Computed values

- Ru (ruthenium) [P6_3/mmc], ordered alloy formed by replacing 1 out of every 16 Ru atoms with Ga, P-6m2 Ru15Ga cell, zero net charge, [0001] tensile loading, transverse and shear stresses relaxed: r2SCAN (remark: not checked against measurements; run without spin, though a magnetic state lies lower at the highest stress; earlier instabilities weren't tested; the pure host has one before its peak) ideal tensile strength (first peak of the true stress) 31.9 GPa, engineering tensile strain at the peak stress 12.5 %, change in the ideal tensile strength from the pure host's -29.8 %